Calculated properties

Formula; Space group; Case; Functional; Wavenumber of the lowest-lying optical phonon at the Brillouin zone centre (negative if imaginary) [cm^-1]
ScGaN2; R-3m; on the lattice of ScInN2; DFT (PBE); -90.72